Calculated properties

a-InGaZnO4 at a low density of 5.24 g/cm³, Ga atom (bonded to 4 O; 3.78 Å from the defect) at interstitial H (charge +1; as a hydroxyl; nearest metals In at 2.6 Å, Zn at 2.7 Å, Zn at 2.7 Å, Zn at 2.7 Å and Ga at 3.3 Å)
functional: DFT-r2SCAN
remark: such values missed their lab check; a learned potential made the glass
quadrupole coupling C_Q of ⁷¹Ga: 13.5 MHz
field-gradient asymmetry η: 0.47

amorphous In-Ga-Zn oxide (In:Ga:Zn = 2:1:1), Ga atom (bonded to 4 O; 3.89 Å from the defect) at an O vacancy (charge 0; the missing O was bonded to 2 In, 1 Ga and 1 Zn; nearest metals Ga at 1.7 Å, In at 2.0 Å, In at 2.2 Å, Zn at 2.2 Å and Zn at 3.1 Å)
functional: DFT-r2SCAN
remark: such values missed their lab check; a learned potential made the glass; it may ionize in a larger cell
quadrupole coupling C_Q of ⁷¹Ga: -19.9 MHz
field-gradient asymmetry η: 0.78